r2SCAN (Freysoldt) predicts that threefold vacancy beside Sn in HfO2 at Δμ(O) = −3.9 eV has a trap depth Et for the first electron of 2.06 eV, a first-electron relaxation energy of 1.53 eV, an effective correlation energy U_eff of -0.531 eV and a binding energy E_bind of 0.379 eV.